Simulation summary

## ZrTiSi2 [Cmmm]
r²SCAN+rVV10 results
remark: doubtful: it includes the strain energy of another functional's geometry
formation energy: -0.52 eV/atom

## TaNbC2 [P-6, #174]
GGA-PBE results
remark: doubtful: it includes the strain energy of another functional's geometry
formation energy: -0.13 eV/atom